Computed values

With PBEsol+DMFT, we obtain for the (100) surface of SrRhSn (space group P4/nmm) (9.0 Å film) a maximum long-time d-shell magnetic moment in the paramagnetic phase of 0.036 Bohr magnetons, a highest instantaneous on-site magnetic moment of the d electrons of 1.121 Bohr magnetons and a quasiparticle mass enhancement of 1.044.

Calculations on a neutral Ag vacancy in ZrPd2Ag (space group P4/mmm) (32-atom cell) with r2SCAN meta-GGA yield a DOS within ~0.4 eV of E<sub>F</sub> of 0.409 states/eV per atom.